rhombohedral Ir3CoCa2 (R-3m, no. 166) | r²SCAN | μ0M: 0.20 T | DOS spin polarization at EF: -7 %
monoclinic CuCe2S4 (P2_1/m, no. 11) | r²SCAN | μ0M: 0.006 T | DOS spin polarization at EF: -15 %